First-principles data

Q: What does DFT (PBEsol) give for Co1 Pt1 W1 (Imm2)?
A: The mean density of states in a window of roughly ±0.2 eV centred on EF is 0.782 states/eV per atom and the mean Fermi velocity ⟨vF⟩ is 3.983 10⁵ m/s.

Q: What does optPBE-vdW give for Mo2 Pt1 Ti3 (P4/mmm)?
A: The mean density of states in a window of roughly ±0.2 eV centred on EF is 1.039 states/eV per atom.

Q: What does DFT (PBEsol) give for Ga2 In1 (R-3m)?
A: The mean density of states in a window of roughly ±0.2 eV centred on EF is 0.388 states/eV per atom, the mean Fermi velocity ⟨vF⟩ is 10.94 10⁵ m/s, the direction-averaged Drude plasma frequency is 7.933 eV, the Drude plasma frequency for light polarized in the basal plane is 7.329 eV, the intraband plasma energy for polarisation parallel to the c axis is 9.021 eV and the product of resistivity and electron mean free path, averaged over directions is 9.988 10⁻¹⁶ Ω m².

Q: What does hybrid DFT (HSE06) give for Gd3 O1 Sc1 (Pm-3m) (at 6 GPa) (remark: not the ground state)?
A: The mean density of states in a window of roughly ±0.2 eV centred on EF is 0.832 states/eV per atom, the spin polarization around the Fermi energy is 8.41 % and the max. atomic spin moment ms is 7.181 μ_B.

Task: estimate the SG4 result for Mo1 Nb4 Ti1 (P-3m1).
Answer: mean density of states in a window of roughly ±0.2 eV centred on EF 1.335 states/eV per atom

Q: What does WC give for Cu4 In1 Sc1 (F-43m) (+2.4% uniaxial strain along [001], other dimensions held)?
A: The mean density of states in a window of roughly ±0.2 eV centred on EF is 0.120 states/eV per atom.

Q: What does DFT (PBEsol) give for Ce1 Co1 Ge3 (I4mm)?
A: The mean density of states in a window of roughly ±0.2 eV centred on EF is 1.289 states/eV per atom.

Q: What does AM05 give for Pt4 Ru1 Ta1 (F-43m)?
A: The mean density of states in a window of roughly ±0.2 eV centred on EF is 0.771 states/eV per atom, the spin polarization around the Fermi energy is 3.86 % and the max. atomic spin moment ms is 1.030 μ_B.

Q: What does DFT-LDA give for ThSi2-type yttrium disilicide?
A: The mean density of states in a window of roughly ±0.2 eV centred on EF is 0.437 states/eV per atom.

Task: estimate the hybrid DFT (HSE06) result for MgSrRh4 (F-43m).
Answer: mean density of states in a window of roughly ±0.2 eV centred on EF 0.697 states/eV per atom

Task: estimate the AM05 result for Ni1 Ta1 (P4/nmm).
Answer: mean density of states in a window of roughly ±0.2 eV centred on EF 0.541 states/eV per atom and mean Fermi velocity ⟨vF⟩ 4.332 10⁵ m/s

Task: estimate the WC result for Au1 Ir2 (I4/mmm).
Answer: mean density of states in a window of roughly ±0.2 eV centred on EF 1.063 states/eV per atom and mean Fermi velocity ⟨vF⟩ 3.716 10⁵ m/s

Task: estimate the BEEF-vdW result for Al1 C1 Ta1 Zr1 (P63mc).
Answer: mean density of states in a window of roughly ±0.2 eV centred on EF 0.330 states/eV per atom

Q: What does HSE06+D3(BJ) give for Pt1 Te1 (R-3m) (+2.4% uniaxial strain along [1-100], other dimensions held)?
A: The mean density of states in a window of roughly ±0.2 eV centred on EF is 0.373 states/eV per atom, the mean Fermi velocity ⟨vF⟩ is 9.855 10⁵ m/s, the strain energy per atom is 5.693 meV/atom and the σ (uniaxial, tension positive) is 3.499 GPa.

Task: estimate the vdW-DF-cx result for BaGeO (R-3m) (on the lattice of BaGeF).
Answer: mean density of states in a window of roughly ±0.2 eV centred on EF 0.346 states/eV per atom

Task: estimate the DFT (PBEsol) result for Co2PbGe2 (P-3m1).
Answer: mean density of states in a window of roughly ±0.2 eV centred on EF 0.692 states/eV per atom, Voigt–Reuss–Hill shear modulus 21.37 GPa, Young's modulus (Voigt–Reuss–Hill average) 60.59 GPa, elastic modulus C11 138.8 GPa, elastic modulus C12 110.8 GPa and elastic modulus C13 82.58 GPa

Task: estimate the rSCAN result for PbCdSn2Sb4 (I-4).
Answer: mean density of states in a window of roughly ±0.2 eV centred on EF 0.317 states/eV per atom

Task: estimate the MS-PBEl result for Ir1 Ti3 Zr2 (R-3m).
Answer: mean density of states in a window of roughly ±0.2 eV centred on EF 1.149 states/eV per atom

Task: estimate the DFT (PBEsol) result for Al3Au2Zn (P4/mmm).
Answer: mean density of states in a window of roughly ±0.2 eV centred on EF 0.281 states/eV per atom, direction-averaged Drude plasma frequency 7.709 eV, Drude plasma frequency for light polarized in the basal plane 8.972 eV, intraband plasma energy for polarisation parallel to the c axis 4.159 eV, product of resistivity and electron mean free path, averaged over directions 10.59 10⁻¹⁶ Ω m² and resistivity–mean free path product in the basal plane 7.962 10⁻¹⁶ Ω m²

Task: estimate the LDA (VWN) result for Au1 Ni1 Pt4 (P4/mmm).
Answer: mean density of states in a window of roughly ±0.2 eV centred on EF 1.382 states/eV per atom, spin polarization around the Fermi energy -6.20 % and max. atomic spin moment ms 0.463 μ_B

Task: estimate the DFT (PBEsol) result for Mo2 S6 Sn1 (P-3m1) (on the lattice of Hf2SnS6).
Answer: mean density of states in a window of roughly ±0.2 eV centred on EF 0.613 states/eV per atom and max. atomic spin moment ms 0.000 μ_B

Q: What does hybrid DFT (HSE06) give for Sc2MoAl3 (R-3m)?
A: The mean density of states in a window of roughly ±0.2 eV centred on EF is 0.524 states/eV per atom.

Task: estimate the HISS+SOC result for ordered TaTiGe0.5Si0.5 (P4mm) (+2.25% shear strain between [110] and [001]).
Answer: mean density of states in a window of roughly ±0.2 eV centred on EF 0.362 states/eV per atom, strain energy per atom 2.121 meV/atom and shear stress τ 2.020 GPa

Q: What does HSE12s give for TaNbAg3 (Cmcm) (remark: doubtful)?
A: The mean density of states in a window of roughly ±0.2 eV centred on EF is 0.661 states/eV per atom.